First-principles data

| Formula | System | Method | Distance between the Al–Al neighbours stretched most by the load at the highest stress [Å] | Radius of the largest void, to the nearest nucleus, at the highest stress [Å] | Maximum relative lateral slip of neighbor atoms at the stress maximum [Å] |
|---|---|---|---|---|---|
| Σ3 (111)[1-10] symmetric tilt grain boundary in L12 Al3Sc | pulled along its normal at 0 K with the lateral lattice held, 40-site bicrystal 5.8 Å across at its narrowest with boundaries 12 Å apart, 450 eV cutoff, strain counted from the clean bicrystal's length | DFT-r2SCAN | 3.26 | 2.1 | 0.1 |